Relaxed structures from a DFT study of a Ga vacancy near the interface of Al2O3 on Ga-terminated GaAs(001)

They can include metastable forms and reference structures, such as a clean host or a free molecule. Learned potentials proposed many of the starting structures, and made any amorphous part.

A periodic cell (Al56As48Ga55H2O95, charge +1), relaxed in r2SCAN:
256
Lattice="11.3358 0 0 0 11.3358 0 -0.0466 0.1965 31.2178" pbc="T T T"
Ga 8.673 8.702 0.162
Ga 2.58 8.823 0.23
Ga 8.17 2.745 0.257
O 1.73 4.084 0.269
Ga 5.802 5.511 0.324
Ga 0.141 11.257 0.311
Ga 5.278 0.472 0.487
Ga 2.877 2.905 0.982
As 9.83 4.29 1.376
As 1.274 7.15 1.467
As 7.08 7.266 1.486
As 4.118 10.051 1.7
As 9.911 10.057 1.738
As 1.357 1.327 1.911
As 6.98 1.456 1.873
As 4.385 4.442 1.953
Ga 8.48 5.738 2.904
Ga 11.243 2.967 2.97
Ga 2.713 5.847 3.023
Ga 11.318 8.533 3.041
Ga 5.63 8.605 2.995
Ga 8.469 0.043 3.188
Ga 5.723 2.967 3.321
Ga 2.808 11.344 3.289
As 1.355 4.346 4.432
As 9.875 7.12 4.433
As 9.876 1.561 4.491
As 4.189 7.22 4.454
As 7.025 9.952 4.522
As 4.232 1.503 4.602
As 7.163 4.43 4.558
As 1.351 9.916 4.575
Ga 11.289 0.098 5.893
Ga 2.769 2.949 5.917
Ga 11.3 5.746 5.884
Ga 5.623 5.799 5.882
Ga 8.478 8.533 5.897
Ga 5.659 0.074 5.97
Ga 8.51 2.951 5.957
Ga 2.817 8.572 5.966
As 1.371 1.504 7.329
As 7.092 1.512 7.343
As 4.23 4.352 7.307
As 1.383 7.144 7.336
As 7.045 7.165 7.345
As 9.888 9.999 7.301
As 9.928 4.342 7.361
As 4.227 10 7.366
Ga 8.508 0.085 8.748
Ga 5.649 2.923 8.74
Ga 2.821 5.751 8.739
Ga 11.317 8.603 8.742
Ga 2.805 0.093 8.756
Ga 11.302 2.9 8.78
Ga 8.476 5.744 8.755
Ga 5.657 8.601 8.782
As 1.412 4.318 10.133
As 9.882 7.19 10.143
As 4.253 1.483 10.153
As 9.907 1.475 10.215
As 7.095 4.301 10.176
As 4.215 7.178 10.158
As 1.386 10.032 10.185
As 7.105 10.021 10.156
Ga 2.811 2.884 11.536
Ga -0.009 5.766 11.503
Ga 5.718 5.819 11.546
Ga 8.458 8.582 11.624
Ga 2.866 8.653 11.615
Ga 5.674 11.38 11.611
Ga -0.015 0.073 11.679
Ga 8.451 2.851 11.66
As 4.255 4.32 12.854
As 9.945 4.354 12.925
As 1.332 7.213 12.942
As 1.504 1.475 13.042
As 6.938 7.312 13.011
As 4.39 9.917 13.045
As 7.043 1.432 13.113
As 9.9 9.978 13.079
Ga 2.921 5.856 14.118
Ga 8.458 5.83 14.242
Ga 5.514 2.911 14.394
Ga 0.089 3.012 14.383
Ga 11.313 8.567 14.525
Ga 3.042 11.39 14.503
Ga 8.463 11.296 14.595
As 7.015 4.416 15.546
As 10.008 1.565 15.795
As 9.789 7.065 15.842
As 1.656 9.879 15.805
As 4.17 1.629 16.012
As 6.982 9.918 15.989
As 1.508 4.443 16.134
As 3.319 6.299 16.398
Ga 8.282 2.906 16.904
Ga 0.292 0.17 16.976
Ga 5.604 5.557 17.149
Ga 5.929 0.36 17.25
Ga 8.058 8.092 17.324
Ga 0.072 6.023 17.39
Ga 2.415 2.672 17.681
O 7.041 1.809 17.884
O 6.533 7.069 17.886
Ga 2.473 8.596 17.866
O 0.738 7.732 17.971
O 1.327 1.204 18.221
H 5.231 4.413 18.18
O 11.145 10.436 18.434
O 8.704 3.742 18.465
O 4.235 8.385 18.547
O 4.781 11.255 18.667
Al 10.928 8.75 18.839
O 9.289 8.023 18.868
O 2.817 3.88 19.031
O 11.229 5.092 18.961
O 2.31 9.98 19.277
Al 7.541 2.441 19.513
Al 5.748 7.576 19.498
Al 1.09 11.277 19.607
Al 10.02 3.878 19.699
Al 4.08 9.758 19.742
Al 5.19 0.81 20.095
Al 4.378 4.06 20.083
O 4.841 6.022 20.144
O 6.405 3.752 20.152
Al 1.367 4.758 20.155
O 6.902 0.767 20.302
O 9.139 2.304 20.297
O 1.851 6.624 20.276
O 6.054 9.314 20.311
O 0.337 3.17 20.365
O 7.269 6.879 20.38
Al 8.8 7.677 20.6
O 11.234 8.608 20.595
O 4.324 2.236 20.694
Al 7.24 5.178 20.835
O 10.87 11.265 20.792
O 9.039 4.913 20.879
O 1.833 0.874 21.035
Al 3.435 6.679 21.04
O 3.886 8.416 21.103
O 8.676 9.352 21.143
Al 7.289 10.5 21.168
O 4.281 11.011 21.166
O 3.049 4.671 21.287
Al 9.724 1.129 21.361
Al 0.534 7.091 21.402
Al 10.336 9.803 21.627
Al 0.887 2.213 21.694
O 0.293 5.306 21.664
Al 3.38 1.169 21.822
O 9.836 7.13 22.063
O 8.544 0.239 22.214
Al 4.979 9.273 22.257
Al 9.977 5.266 22.413
O 6.743 5.22 22.542
O 10.749 1.845 22.63
O 2.148 2.748 22.838
O 6.435 10.323 22.806
O 3.522 6.572 22.911
Al 2.95 4.483 23.044
O 1.017 7.695 23.012
O 6.013 7.875 23.021
O 6.654 2.109 23.257
O 9.004 3.855 23.323
Al 5.365 6.191 23.333
O 10.713 9.687 23.35
O 3.97 0.837 23.458
Al 7.211 3.794 23.513
O 4.604 4.384 23.617
O 3.677 9.403 23.579
Al 7.637 0.348 23.744
Al 10.617 7.62 23.839
Al 2.606 7.918 23.806
Al 9.825 2.459 24.015
O 10.625 5.825 24.039
Al 7.121 8.851 24.076
O 1.471 0.687 24.29
Al 5.316 1.615 24.272
Al 0.356 10.67 24.485
Al 3.051 10.892 24.463
Al 1.523 2.573 24.63
O 2.006 4.448 24.576
O 8.218 10.187 24.552
O 8.751 7.809 24.681
O 8.74 1.389 24.837
O 11.143 3.083 24.972
O 1.736 9.681 25.024
O 5.279 6.286 25.084
O 6.4 0.493 25.204
O 6.792 4.204 25.161
Al 4.984 4.453 25.407
Al 10.862 4.804 25.412
O 4.652 2.645 25.508
O 2.3 7.181 25.479
Al 9.451 9.389 25.505
O 10.991 8.165 25.585
O 6.091 8.952 25.609
O 10.581 10.781 25.832
O 3.966 11.387 25.94
Al 2.232 5.461 26.035
Al 1.307 8.458 26.248
O 9.378 5.128 26.336
Al 5.841 7.334 26.344
Al 7.776 1.152 26.418
O 2.017 2.304 26.386
Al 5.633 10.519 26.367
Al 8.952 7.096 26.506
Al 3.691 1.724 26.607
Al 7.59 4.569 26.709
O 3.743 4.861 26.659
O 0.612 5.235 26.756
O 7.326 6.502 26.816
O 7.919 2.783 27.041
O 8.852 8.909 27.1
O 4.602 7.227 27.589
Al 10.528 11.088 27.561
O 6.669 11.49 27.608
O 9.063 0.682 27.809
Al 0.857 2.296 27.788
O 6.048 4.522 27.809
O 2.08 9.01 27.763
O 4.824 9.832 27.847
O 0.694 0.551 28.026
O 10.671 3.159 27.998
O 9.934 6.914 28.002
Al 10.398 5.173 28.107
O 4.35 1.677 28.218
Al 4.51 5.533 28.27
Al 9.01 2.655 28.432
Al 3.741 8.533 28.393
O 11.002 9.693 28.507
O 8.634 4.511 28.762
Al 9.648 8.546 28.764
Al 4.834 11.311 28.768
Al 1.42 10.352 28.916
O 1.857 2.831 29.136
O 3.049 5.366 29.147
Al 7.693 11.454 29.213
Al 6.958 4.863 29.294
O 3.023 11.288 29.295
Al 3.141 1.716 29.538
O 0.106 5.346 29.587
O 5.699 6.048 29.734
O 8.425 9.841 29.716
Al 1.716 4.569 29.808
O 8.285 1.847 29.882
O 3.525 8.473 30.075
O 6.013 11.448 30.083
H 10.779 0.969 30.405
O 9.79 7.727 30.474
O 1.174 10.138 30.703
O 6.907 4.227 30.931
O 3.952 1.972 31.058
Ga 10.863 6.265 31.134

A periodic cell (Al56As48Ga55H2O95, charge +1), relaxed in r2SCAN:
256
Lattice="11.3358 0 0 0 11.3358 0 -0.0466 0.1965 31.2178" pbc="T T T"
Ga 8.69 8.711 0.177
Ga 2.583 8.826 0.24
Ga 8.185 2.745 0.261
O 1.767 4.099 0.26
Ga 5.818 5.508 0.337
Ga 0.155 11.266 0.329
Ga 5.289 0.475 0.491
Ga 2.897 2.916 0.99
As 9.847 4.29 1.397
As 1.293 7.15 1.487
As 7.099 7.27 1.496
As 4.135 10.054 1.708
As 9.931 10.064 1.757
As 1.38 1.338 1.927
As 6.999 1.456 1.88
As 4.407 4.444 1.974
Ga 8.505 5.748 2.927
Ga 11.27 2.974 3.004
Ga 5.655 8.615 3.015
Ga 2.744 5.855 3.057
Ga 0.009 8.542 3.064
Ga 8.498 0.057 3.213
Ga 5.754 2.972 3.34
Ga 2.837 11.355 3.305
As 9.907 1.568 4.529
As 1.387 4.353 4.47
As 9.906 7.13 4.461
As 4.229 7.231 4.488
As 4.264 1.511 4.627
As 7.193 4.437 4.582
As 1.384 9.929 4.599
As 7.058 9.964 4.551
Ga 0.001 0.111 5.93
Ga 0.002 5.763 5.918
Ga 5.671 5.812 5.92
Ga 8.518 8.548 5.926
Ga 5.697 0.091 5.999
Ga 2.811 2.956 5.954
Ga 8.548 2.973 5.99
Ga 2.855 8.589 5.993
As 4.269 4.373 7.348
As 9.944 10.001 7.341
As 1.423 1.508 7.382
As 7.121 1.543 7.383
As 9.964 4.364 7.404
As 1.429 7.162 7.376
As 7.105 7.175 7.393
As 4.272 10.014 7.402
Ga 8.561 0.109 8.746
Ga 2.867 0.102 8.807
Ga 0.025 2.933 8.804
Ga 5.687 2.961 8.788
Ga 2.861 5.768 8.782
Ga 8.55 5.774 8.818
Ga 0.044 8.615 8.795
Ga 5.697 8.603 8.799
As 4.289 1.525 10.218
As 9.959 1.492 10.219
As 1.46 4.345 10.193
As 7.117 4.369 10.24
As 4.26 7.203 10.216
As 9.997 7.187 10.246
As 7.157 10.035 10.158
As 1.479 10.011 10.264
Ga 5.79 0.124 11.569
Ga 2.853 2.944 11.614
Ga 8.529 2.902 11.62
Ga 5.652 5.784 11.628
Ga 8.588 8.674 11.585
Ga 0.069 0.117 11.658
Ga 0.153 5.798 11.663
Ga 2.865 8.559 11.723
As 9.997 4.343 12.951
As 4.208 4.395 13.01
As 7.11 7.307 12.996
As 4.407 10.052 13.038
As 1.491 1.527 13.087
As 7.119 1.49 13.083
As 10.02 9.989 13.069
As 1.592 7.089 13.242
Ga 5.576 2.947 14.349
Ga 8.526 5.742 14.267
Ga 8.587 11.39 14.449
Ga 3.01 0.156 14.483
Ga 0.079 3.035 14.461
Ga 0.064 8.534 14.507
As 5.657 8.564 14.628
Ga 3.266 5.835 14.839
As 6.949 4.502 15.587
As 9.961 1.557 15.81
As 9.856 7.04 15.83
As 1.676 9.92 15.793
As 4.167 1.704 15.979
As 1.486 4.375 15.986
As 7.208 10.035 16.007
Ga 5.29 6.015 16.662
Ga 8.224 2.936 16.869
Ga 0.274 0.179 16.976
Ga 5.814 0.416 17.18
Ga 0.164 5.953 17.33
Ga 8.127 7.971 17.279
Ga 2.348 2.73 17.628
O 6.473 7.213 17.728
O 7.029 1.76 17.832
H 4.556 5.239 17.794
O 0.821 7.705 17.941
Ga 2.429 8.761 17.883
O 1.297 1.219 18.218
O 11.167 10.39 18.413
O 8.676 3.704 18.453
O 4.152 8.356 18.508
O 4.765 11.24 18.637
O 9.303 8 18.826
Al 10.96 8.696 18.807
O 11.222 5.073 18.928
O 2.813 3.872 19.024
O 2.313 10.025 19.314
Al 5.719 7.548 19.4
Al 7.514 2.421 19.462
Al 1.061 11.299 19.607
Al 9.99 3.874 19.684
Al 4.099 9.733 19.746
O 6.308 3.757 20.001
Al 5.16 0.806 20.069
Al 4.316 4.031 20.122
Al 1.333 4.75 20.147
O 4.826 6.006 20.153
O 7.247 6.859 20.25
O 6.02 9.293 20.222
O 6.872 0.759 20.269
O 9.087 2.308 20.306
O 1.827 6.608 20.285
O 0.305 3.158 20.362
Al 8.773 7.651 20.555
O 11.213 8.583 20.573
O 4.295 2.219 20.707
Al 7.162 5.167 20.749
O 8.977 4.916 20.838
O 10.83 11.26 20.757
O 1.799 0.87 21.049
Al 3.415 6.679 21.033
O 3.864 8.415 21.098
O 8.642 9.333 21.081
Al 7.25 10.477 21.128
O 4.274 11.001 21.149
Al 9.687 1.12 21.349
O 3.005 4.652 21.297
Al 0.506 7.075 21.399
O 0.231 5.298 21.637
Al 10.298 9.79 21.59
Al 0.855 2.214 21.703
Al 3.359 1.133 21.816
O 9.78 7.125 22.041
O 8.509 0.209 22.183
Al 4.941 9.246 22.28
Al 9.916 5.262 22.388
O 6.685 5.185 22.47
O 10.713 1.826 22.623
O 6.406 10.291 22.77
O 2.101 2.753 22.855
O 3.489 6.568 22.905
O 0.979 7.676 23.01
O 5.994 7.85 23.002
Al 2.908 4.477 23.057
O 6.616 2.096 23.231
O 8.964 3.844 23.287
Al 5.331 6.17 23.314
O 10.685 9.681 23.314
O 3.937 0.817 23.452
Al 7.174 3.784 23.479
O 4.57 4.376 23.61
O 3.645 9.388 23.585
Al 7.611 0.331 23.722
Al 10.573 7.61 23.828
Al 2.564 7.906 23.813
Al 9.791 2.46 24.002
O 10.579 5.815 24.016
Al 7.104 8.826 24.066
O 1.438 0.677 24.293
Al 5.288 1.598 24.262
O 8.193 10.172 24.529
Al 0.319 10.658 24.463
Al 3.015 10.883 24.47
Al 1.487 2.567 24.637
O 1.967 4.454 24.586
O 8.72 7.8 24.669
O 8.71 1.377 24.811
O 11.107 3.083 24.961
O 1.698 9.665 25.009
O 6.776 4.202 25.133
O 5.262 6.278 25.066
O 6.376 0.477 25.181
Al 4.967 4.444 25.399
Al 10.844 4.809 25.4
O 4.635 2.634 25.499
O 2.27 7.175 25.485
Al 9.417 9.38 25.505
O 10.956 8.153 25.575
O 6.067 8.943 25.593
O 10.552 10.769 25.818
O 3.941 11.38 25.935
Al 2.21 5.457 26.053
O 9.358 5.13 26.323
Al 5.821 7.325 26.33
Al 1.271 8.453 26.251
Al 7.76 1.142 26.404
O 1.996 2.301 26.385
Al 5.615 10.511 26.36
Al 8.934 7.084 26.508
Al 3.672 1.719 26.605
O 3.732 4.852 26.646
Al 7.573 4.562 26.693
O 0.583 5.236 26.755
O 7.305 6.493 26.801
O 7.906 2.776 27.018
O 8.826 8.898 27.097
O 4.591 7.223 27.58
Al 10.517 11.082 27.55
O 6.664 11.479 27.589
O 9.053 0.68 27.794
Al 0.843 2.291 27.796
O 6.031 4.514 27.794
O 2.064 9.009 27.755
O 4.806 9.829 27.84
O 0.68 0.544 28.021
O 10.657 3.154 27.994
O 9.912 6.908 28.006
Al 10.382 5.168 28.11
O 4.336 1.669 28.212
Al 4.491 5.53 28.263
Al 8.993 2.648 28.417
Al 3.724 8.526 28.386
O 10.99 9.684 28.492
O 8.612 4.503 28.74
Al 9.633 8.542 28.769
Al 4.811 11.301 28.773
Al 1.407 10.345 28.921
O 1.851 2.832 29.134
O 2.995 5.399 29.088
Al 7.683 11.45 29.208
Al 6.938 4.844 29.286
O 3.007 11.29 29.297
Al 3.134 1.717 29.544
O 0.084 5.336 29.595
O 5.665 6.013 29.736
O 8.424 9.841 29.717
Al 1.704 4.576 29.8
O 8.277 1.845 29.871
O 3.515 8.486 30.068
O 6.005 11.446 30.073
H 10.796 0.98 30.42
O 9.797 7.732 30.479
O 1.166 10.132 30.707
O 6.924 4.229 30.932
O 3.962 1.976 31.054
Ga 10.867 6.267 31.151

A periodic cell (Al56As48Ga55H2O95, charge +1), relaxed in r2SCAN:
256
Lattice="11.3358 0 0 0 11.3358 0 -0.0466 0.1965 31.2178" pbc="T T T"
Ga 8.654 8.677 0.18
Ga 2.566 8.793 0.249
Ga 8.156 2.717 0.275
O 1.736 4.067 0.275
Ga 5.786 5.468 0.343
Ga 0.123 11.224 0.334
Ga 5.261 0.437 0.51
Ga 2.856 2.874 1.007
As 9.813 4.256 1.401
As 1.26 7.116 1.49
As 7.059 7.226 1.502
As 4.102 10.011 1.724
As 9.894 10.022 1.761
As 1.335 1.294 1.934
As 6.968 1.42 1.889
As 4.371 4.401 1.979
Ga 8.455 5.696 2.931
Ga 11.216 2.921 3.008
Ga 5.602 8.549 3.021
Ga 2.692 5.798 3.051
Ga 11.293 8.49 3.066
Ga 8.448 11.337 3.214
Ga 5.702 2.918 3.347
Ga 2.782 11.299 3.312
As 9.852 1.51 4.532
As 1.335 4.297 4.463
As 9.851 7.073 4.459
As 4.161 7.163 4.495
As 7.003 9.897 4.538
As 4.209 1.451 4.628
As 7.137 4.38 4.589
As 1.324 9.87 4.603
Ga 11.265 0.04 5.934
Ga 2.742 2.887 5.945
Ga 5.591 5.73 5.925
Ga 11.272 5.692 5.907
Ga 8.446 8.479 5.919
Ga 8.476 2.899 5.992
Ga 2.775 8.511 5.997
Ga 5.629 11.339 5.983
As 9.856 9.932 7.34
As 1.352 1.443 7.372
As 7.056 1.434 7.364
As 4.199 4.269 7.361
As 9.899 4.293 7.389
As 1.336 7.088 7.382
As 7.015 7.112 7.376
As 4.197 9.935 7.39
Ga 5.603 2.797 8.777
Ga 11.273 2.847 8.796
Ga 2.774 5.678 8.765
Ga 8.447 5.689 8.771
Ga 5.61 8.527 8.8
Ga 11.26 8.532 8.796
Ga 2.778 11.35 8.783
Ga 8.482 11.363 8.771
As 4.217 1.352 10.248
As 9.884 1.413 10.237
As 7.071 4.2 10.153
As 1.367 4.256 10.178
As 4.175 7.107 10.189
As 9.812 7.128 10.231
As 1.355 9.961 10.223
As 7.054 9.965 10.183
Ga 5.619 5.609 11.471
Ga 2.741 2.787 11.56
Ga 11.282 5.692 11.559
Ga 2.754 8.522 11.625
Ga 8.439 2.797 11.651
Ga 8.428 8.613 11.658
Ga 5.715 11.302 11.704
Ga 11.306 11.368 11.693
As 4.185 4.223 12.86
As 6.94 7.055 12.937
As 9.916 4.259 12.971
As 1.308 7.115 13.016
As 1.438 1.432 13.113
As 4.273 9.788 13.133
As 9.876 9.964 13.122
As 7.039 1.43 13.166
Ga 3.005 5.839 14.219
Ga 8.474 5.688 14.297
Ga 5.493 2.924 14.411
As 5.039 7.678 14.43
Ga 0.111 3.059 14.481
Ga 11.276 8.507 14.522
Ga 2.976 11.394 14.525
Ga 8.505 11.358 14.617
As 6.86 4.528 15.653
As 9.963 1.615 15.818
As 1.592 9.887 15.808
As 1.584 4.487 15.924
As 9.793 7.037 15.869
As 4.178 1.604 16.011
As 7.108 10.011 16.061
Ga 5.598 6.455 16.645
Ga 8.228 2.987 16.908
Ga 0.257 0.223 16.998
H 4.142 6.085 17.036
Ga 5.928 0.398 17.258
Ga 0.199 6.013 17.313
Ga 8.223 8.25 17.349
Ga 2.454 2.751 17.582
O 7.023 1.855 17.888
O 6.639 7.337 17.897
Ga 2.479 8.802 17.896
O 0.863 7.741 17.965
O 1.334 1.268 18.195
O 8.712 3.774 18.471
O 4.219 8.449 18.512
O 11.204 10.439 18.454
O 4.801 11.304 18.697
O 11.291 5.094 18.901
O 9.39 8.039 18.894
Al 11.032 8.742 18.859
O 2.934 3.904 18.971
O 2.349 10.072 19.323
Al 7.554 2.476 19.499
Al 5.772 7.638 19.506
Al 1.106 11.357 19.605
Al 10.043 3.92 19.68
Al 4.134 9.81 19.752
O 6.354 3.812 20.035
Al 5.211 0.852 20.13
Al 4.371 4.054 20.136
Al 1.378 4.793 20.142
O 4.857 6.036 20.102
O 6.924 0.814 20.315
O 9.144 2.352 20.307
O 1.869 6.644 20.293
O 6.081 9.367 20.292
O 0.365 3.202 20.354
O 7.28 6.923 20.37
Al 8.823 7.702 20.6
O 11.303 8.643 20.62
O 4.347 2.264 20.76
Al 7.219 5.212 20.786
O 10.881 11.314 20.786
O 9.031 4.955 20.853
O 1.848 0.92 21.041
Al 3.464 6.703 21.021
O 3.95 8.43 21.08
O 8.706 9.384 21.126
Al 7.315 10.532 21.169
O 4.305 11.039 21.193
O 3.041 4.676 21.286
Al 9.728 1.168 21.363
Al 0.555 7.111 21.421
O 0.279 5.33 21.641
Al 10.368 9.839 21.617
Al 0.896 2.253 21.698
Al 3.385 1.186 21.854
O 9.846 7.16 22.062
O 8.56 0.264 22.219
Al 4.997 9.296 22.277
Al 9.967 5.289 22.402
O 6.72 5.212 22.499
O 10.757 1.887 22.627
O 6.457 10.337 22.807
O 2.156 2.766 22.854
O 3.537 6.591 22.895
O 1.029 7.696 23.034
O 6.029 7.887 23.026
Al 2.95 4.498 23.054
O 6.651 2.122 23.259
O 8.997 3.873 23.304
Al 5.37 6.203 23.335
O 10.732 9.708 23.342
O 3.973 0.846 23.484
Al 7.206 3.809 23.502
O 4.603 4.399 23.625
O 3.682 9.413 23.581
Al 7.649 0.356 23.752
Al 10.621 7.634 23.843
Al 2.618 7.923 23.82
Al 9.823 2.483 24.015
O 10.619 5.836 24.032
Al 7.138 8.854 24.093
O 1.472 0.699 24.298
Al 5.326 1.623 24.29
Al 0.361 10.679 24.494
Al 3.055 10.902 24.481
Al 1.522 2.586 24.642
O 2.002 4.469 24.581
O 8.232 10.196 24.56
O 8.754 7.816 24.687
O 8.748 1.402 24.836
O 11.141 3.102 24.974
O 1.744 9.692 25.034
O 5.28 6.301 25.085
O 6.411 0.497 25.209
O 6.801 4.226 25.152
Al 4.991 4.465 25.418
Al 10.864 4.824 25.414
O 4.665 2.655 25.526
O 2.31 7.191 25.489
Al 9.457 9.394 25.523
O 10.997 8.175 25.586
O 6.097 8.961 25.618
O 10.588 10.784 25.844
O 3.973 11.396 25.954
Al 2.231 5.472 26.05
O 9.377 5.137 26.337
Al 1.31 8.466 26.256
Al 7.785 1.151 26.425
O 2.018 2.314 26.395
Al 5.841 7.342 26.355
Al 5.638 10.526 26.383
Al 8.95 7.098 26.519
Al 3.696 1.736 26.622
Al 7.592 4.572 26.715
O 3.745 4.868 26.659
O 0.609 5.249 26.761
O 7.324 6.507 26.822
O 7.917 2.784 27.039
O 8.853 8.909 27.11
O 4.605 7.228 27.6
Al 10.531 11.089 27.574
O 6.676 11.488 27.615
O 9.067 0.686 27.81
Al 0.855 2.295 27.798
O 6.042 4.523 27.8
O 2.077 9.01 27.772
O 4.82 9.831 27.856
O 0.696 0.55 28.037
O 10.667 3.159 28.002
O 9.933 6.915 28.012
Al 10.393 5.172 28.118
O 4.341 1.671 28.238
Al 4.499 5.533 28.279
Al 9.005 2.649 28.436
Al 3.736 8.53 28.405
O 10.997 9.692 28.52
O 8.62 4.508 28.758
Al 9.643 8.543 28.783
Al 4.815 11.302 28.789
Al 1.414 10.342 28.936
O 1.854 2.828 29.146
O 3.017 5.377 29.125
Al 7.682 11.444 29.228
Al 6.941 4.839 29.3
O 3.012 11.279 29.31
Al 3.128 1.706 29.558
O 0.091 5.332 29.604
O 5.671 6.009 29.749
O 8.417 9.829 29.728
Al 1.707 4.566 29.819
O 8.275 1.836 29.884
O 3.514 8.466 30.084
O 6.001 11.432 30.095
H 10.762 0.93 30.421
O 9.776 7.71 30.488
O 1.165 10.114 30.719
O 6.895 4.195 30.933
O 3.937 1.942 31.081
Ga 10.845 6.243 31.159
